Computed values

RPBE ΔSCF on r²SCAN+rVV10 geometries predicts that a surface Co atom (bonded to 9 Co, and to C and O of the adsorbate; level with the adsorbate-free surface's top heavy atom; one of 3 alike) beside intact adsorbed tricarbonyl(1,3-cyclohexadiene)ruthenium on bare Co(0001) surface (adsorbate coverage of 1.19 per nm²) (remark: its lab check passed, but had no case like this; its calibration, in a metal, may not carry over; about the mean of a spin-split line) has a Co 2p3/2 binding energy (referenced to the Fermi level, calibrated to one measured line) of 778.19 eV.